First-principles data

We ran GGA-PBE on rhombohedral VCo2Ni (R-3m) and found that its ΔE_f is -0.2 eV atom⁻¹.
We ran r²SCAN on Na2HPO4 (P21) (-0.5% uniaxial strain along [010]) and found that its cell length a is 5.389 Å, its b-axis length is 6.781 Å, its c-axis length is 5.441 Å, its density is 2.640 g/cm³, its average nearest-neighbor distance ⟨d_NN⟩ is 1.587 Å and its distance from sodium to the closest atom in its first coordination shell is 2.266 Å. Experimentally, unstrained Na2HPO4 (nahpoite, P21/m) has a density of 2.58 g/cm³ (X-ray density from cell).
We ran GGA-PBE on orthorhombic ErFe5Al7 (Imm2) and found that its ΔE_f is -0.4 eV atom⁻¹.
When tetragonal Ba3Pb2O7 (I4/mmm) is calculated with DFT-LDA (remark: doubtful), the harmonic average of the effective mass of holes over crystal directions is 1.068 m₀.
We ran GGA-PBEsol on an isolated sheet of PdPtSe2S2 (+2.25% uniaxial strain along a shortest lattice vector) and found that its ionisation energy is 5.4 eV.
When tetragonal Pb2TiHfO6 (P4/mmm) is calculated with GGA-PBEsol, the ΔE_f is -2.5 eV atom⁻¹.
When layered perovskite KLaTiO4 (+1% biaxial strain in the (001) plane) is calculated with GGA-PBEsol, the perpendicular strain ε_⊥ along the (001) normal is -1.107 %.
We ran MACE-MPA-0+D3(BJ) (machine-learned potential) on rhombohedral Zn2SnGeO6 (R3) and found that its c44 is 81.29 GPa, its Poisson's ratio (Voigt–Reuss–Hill average) is 0.305, its longitudinal wave velocity of the polycrystalline aggregate is 6.858 km/s, its v_t (polycrystal) is 3.629 km/s and its θ_D from elastic constants is 549.5 K.